When ordered AuAlSe$_{1.5}$Te$_{0.5}$ in No. 5 (external pressure of 2 GPa) is calculated with r²SCAN, the longest distance from Se to its first shell of neighbours is 2.547 Å and the change in volume is -4.221 %.